DFT results

When Hf3SiO8 (No. 71) (Immm site ordering) is calculated with SevenNet-0 (machine-learned potential), the atomic volume is 11.5 A^3/atom. When SnSi7C8 (No. 156) is calculated with MACE-MPA-0+D3(BJ) (machine-learned potential), the atomic volume is 11.0 A^3/atom. We ran DFT-PBEsol on Ga4AsSb3 (No. 160) and found that its atomic volume is 27.1 A^3/atom. We ran PET-OMat-S+D3(BJ) (machine-learned potential) on Mo3WS3Se5 (No. 156) ((0001)-plane biaxial strain: -3.6%) and found that its atomic volume is 17.9 A^3/atom.